## α-Al₂O₃ (R-3c, rhombohedral), F_O-Ca_Al, charge +1, spin 1/2, about C1 symmetry, nucleus: Al with 6 O at 1.83 to 1.98 Å, 3.28 Å from the atom with the most spin
DD-PBE0 on HSE06 geometries results
remark: the isotropic part lacks core polarization
²⁷Al isotropic hyperfine coupling constant: -10.9 MHz
b(²⁷Al) = (A∥ − A_iso)/2: 0.90 MHz

## AlN, Sb_N defect, charge +1, spin 1/2, about C3v symmetry, nucleus: Al with 3 N at 1.86 to 1.87 Å and 1 Sb at 2.39 Å, 2.39 Å from the atom with the most spin, mean of 3 alike
DD-PBE0 on HSE06 geometries results
remark: the isotropic part lacks core polarization
²⁷Al isotropic hyperfine coupling constant: -7.00 MHz
b(²⁷Al) = (A∥ − A_iso)/2: 1.92 MHz